Computed values

Q: What does SevenNet-0 (machine-learned potential) give for Hf2VCN2 (No. 164) (remark: without LO-TO splitting)?
A: The highest optical phonon frequency at Γ is 553 cm-1.

Task: estimate the PBE result for germanium-III (remark: without LO-TO splitting).
Answer: highest optical phonon frequency at Γ 269 cm-1
Experimentally, Ge (diamond, Fd-3m) has a highest zone-centre phonon of 300.7 cm⁻¹ (single crystal, 298 K, Raman scattering).

Task: estimate the PET-MAD-S 1.6 (machine-learned potential) result for CsLuF4 (No. 166) (remark: without LO-TO splitting).
Answer: highest optical phonon frequency at Γ 479 cm-1

Task: estimate the MACE-MPA-0 (machine-learned potential) result for LiGa (Fd-3m) (remark: without LO-TO splitting).
Answer: highest optical phonon frequency at Γ 338 cm-1

Task: estimate the MACE-MPA-0 (machine-learned potential) result for KBiSn2O6 (No. 25) (remark: without LO-TO splitting).
Answer: highest optical phonon frequency at Γ 701 cm-1

Task: estimate the RPBE result for half-Heusler ScAuSn (No. 216) (+1.5% [001] uniaxial strain) (remark: without LO-TO splitting).
Answer: highest optical phonon frequency at Γ 190 cm-1

Task: estimate the MACE-MPA-0 (machine-learned potential) result for TaNbCN (No. 8) (remark: without LO-TO splitting).
Answer: highest optical phonon frequency at Γ 688 cm-1

Q: What does LDA give for B2 MgSc (+2% strain along [110], no Poisson relaxation) (remark: without LO-TO splitting)?
A: The highest optical phonon frequency at Γ is 280 cm-1.

Q: What does PBEsol give for CaHfO2S (No. 123) (remark: without LO-TO splitting)?
A: The highest optical phonon frequency at Γ is 569 cm-1.

Q: What does PBE give for ZnInAlO4 (No. 160) (remark: without LO-TO splitting)?
A: The highest optical phonon frequency at Γ is 654 cm-1.

Task: estimate the GFN1-xTB (tight binding) result for PbSi4C5 (No. 160) (remark: without LO-TO splitting).
Answer: highest optical phonon frequency at Γ 876 cm-1

Q: What does MACE-MPA-0 (machine-learned potential) give for YCuOS (No. 25) (remark: without LO-TO splitting)?
A: The highest optical phonon frequency at Γ is 411 cm-1.

Task: estimate the revPBE result for In2AlP2Sb (No. 44) (remark: without LO-TO splitting).
Answer: highest optical phonon frequency at Γ 358 cm-1

Q: What does LDA give for PbZnSe2 (No. 166) (remark: without LO-TO splitting)?
A: The highest optical phonon frequency at Γ is 224 cm-1.

Task: estimate the PBE+D3(BJ) result for hafnium nitride bromide (No. 166) (same cell size and shape as HfNCl) (remark: without LO-TO splitting).
Answer: highest optical phonon frequency at Γ 630 cm-1

Task: estimate the PET-MAD-S 1.6+D3(BJ) (machine-learned potential) result for Mg7S4Se3 (No. 160) (remark: without LO-TO splitting).
Answer: highest optical phonon frequency at Γ 405 cm-1